HSE06 run on Ce4PuS10 (space group I4/m) finished: calculated least direct gap = 1.55 eV
HSE06 run on FrYbSe2 (space group R-3m) finished: calculated least direct gap = 1.70 eV
HSE06 run on cubic FrMgPO4·6H2O (space group F-43m, No. 216) finished: calculated least direct gap = 6.31 eV, calculated band gap with spin-orbit coupling = 6.29 eV, calculated least direct gap with spin-orbit coupling = 6.31 eV
r2SCAN+rVV10 run on triclinic PdAg2LiBr6 (space group P1, No. 1) finished: calculated least direct gap = 0.50 eV
HSE06 run on monoclinic Mn3MgCuO8 (space group C2/m, No. 12) finished: calculated least direct gap = 3.05 eV
r2SCAN+rVV10 run on C14H9Cl2NO5 (space group P-1) finished: calculated least direct gap = 2.57 eV
HSE06 run on Nd2PmIn3Te6 (space group C2/m) (remark: 4f levels left out) finished: calculated least direct gap = 1.13 eV
HSE06 run on NpSe4Br6 (space group P-1) finished: calculated least direct gap = 1.55 eV
HSE06 run on triclinic C16H6CuN8 (space group P-1, No. 2) finished: calculated least direct gap = 0.18 eV, calculated band gap with spin-orbit coupling = 0.16 eV, calculated least direct gap with spin-orbit coupling = 0.18 eV
HSE06 run on RbLiPtCl6 (space group P312) finished: calculated least direct gap = 3.51 eV, calculated band gap with spin-orbit coupling = 3.40 eV, calculated least direct gap with spin-orbit coupling = 3.40 eV
HSE06 run on monoclinic yttrium titanium tantalum oxide (YTiTaO6) (space group P2_1/c, No. 14) finished: calculated least direct gap = 5.19 eV, calculated band gap with spin-orbit coupling = 5.18 eV, calculated least direct gap with spin-orbit coupling = 5.18 eV
HSE06 run on tetragonal AuCs2Cl5 (space group I4mm, No. 107) finished: calculated least direct gap = 2.06 eV, calculated band gap with spin-orbit coupling = 1.75 eV, calculated least direct gap with spin-orbit coupling = 2.08 eV
HSE06 run on trigonal RhZnNaF6 (space group P-31c, No. 163) finished: calculated least direct gap = 4.71 eV, calculated band gap with spin-orbit coupling = 4.63 eV
HSE06 run on cubic PaCs2Br6 (space group Fm-3m, No. 225) finished: calculated least direct gap = 3.30 eV
HSE06 run on C10H12N2O2 (space group P21) finished: calculated least direct gap = 3.09 eV, calculated band gap with spin-orbit coupling = 3.07 eV
HSE06 run on Li2Mg3F8 (space group Cmce) finished: calculated least direct gap = 9.42 eV, calculated band gap with spin-orbit coupling = 9.34 eV
HSE06 run on Tl2PbMnBr6 (space group R-3) finished: calculated least direct gap = 3.67 eV, calculated band gap with spin-orbit coupling = 3.19 eV
HSE06 run on β-strontium carbodiimide finished: calculated least direct gap = 5.37 eV, calculated band gap with spin-orbit coupling = 4.36 eV
HSE06 run on MgScCrS4 (space group Imma) finished: calculated least direct gap = 2.67 eV
HSE06 run on triclinic AgMnI4O12 (space group P-1, No. 2) finished: calculated least direct gap = 3.24 eV, calculated band gap with spin-orbit coupling = 3.23 eV
r²SCAN run on monoclinic NpCa5N5 (space group C2/m, No. 12) finished: calculated least direct gap = 1.31 eV, calculated band gap with spin-orbit coupling = 0.59 eV
HSE06 run on tetragonal ordered Cs0.5Rb0.5SrBi (space group P4mm, No. 99) finished: calculated least direct gap = 1.34 eV, calculated band gap with spin-orbit coupling = 0.90 eV, calculated least direct gap with spin-orbit coupling = 0.90 eV
HSE06 run on cubic IrKCs2F6 (space group Fm-3m, No. 225) finished: calculated least direct gap = 4.70 eV, calculated band gap with spin-orbit coupling = 4.38 eV, calculated least direct gap with spin-orbit coupling = 4.38 eV
HSE06 run on rhombohedral BiLi6Sb (space group R-3m, No. 166) finished: calculated least direct gap = 1.69 eV, calculated band gap with spin-orbit coupling = 0.41 eV, calculated least direct gap with spin-orbit coupling = 1.30 eV
HSE06 run on monoclinic PaNa5O5 (space group C2/m, No. 12) finished: calculated least direct gap = 4.07 eV, calculated band gap with spin-orbit coupling = 3.74 eV, calculated least direct gap with spin-orbit coupling = 3.78 eV
HSE06 run on tetragonal PdCs2I2Br4 (space group I4/mmm, No. 139) finished: calculated least direct gap = 1.44 eV, calculated band gap with spin-orbit coupling = 0.99 eV, calculated least direct gap with spin-orbit coupling = 1.36 eV
HSE06 run on cubic InRhVTi (space group F-43m, No. 216) finished: calculated least direct gap = 1.04 eV
HSE06 run on Bi5Al3Br12 (space group R-3c) finished: calculated least direct gap = 2.21 eV, calculated band gap with spin-orbit coupling = 1.83 eV, calculated least direct gap with spin-orbit coupling = 1.83 eV
HSE06 run on triclinic InSe3 (space group P1, No. 1) finished: calculated least direct gap = 1.54 eV, calculated band gap with spin-orbit coupling = 1.39 eV
HSE06 run on triclinic CaLiP3O9 (space group P-1, No. 2) finished: calculated least direct gap = 7.77 eV, calculated band gap with spin-orbit coupling = 7.74 eV
r2SCAN+rVV10 run on RbK3S2 (space group P-4m2) finished: calculated least direct gap = 2.56 eV
r²SCAN run on orthorhombic KRb5F7 (space group Cmcm, No. 63) finished: calculated least direct gap = 0.78 eV